Computed values

- AlCu₃ScTi (R3m), spin-paired calculation: r²SCAN ρ_calc 5.89 g/cm³, energy of cohesion 4.25 eV atom⁻¹, density of states at the Fermi energy 0.86 per eV per atom